According to r2SCAN-L, monoclinic Sr₄GeTeI₂ in P2/m (remark: doubtful) has a hole mass (harmonic mean over directions) of 0.479 m_e.
According to DFT (r2SCAN), Ba2Zn3CdO6 in C2 (remark: doubtful) has a hole mass (harmonic mean over directions) of 1.052 m_e.